First-principles data

Formula; Case; Method; Remark; avg. ICOHP (O–Zr back bonds, intact), before modification, surface O binding 1 added H [eV]; ICOHP_avg,after of retained O–Zr back bonds for surface O coordinated by 1 added H [eV]
initially clean m-ZrO₂(1̄11) with an adsorbed HCl density of 1.5 × 10¹⁴ cm⁻²; 1.33 nm² slab cell; r²SCAN+rVV10; from a provisional projection; -6.47; -3.85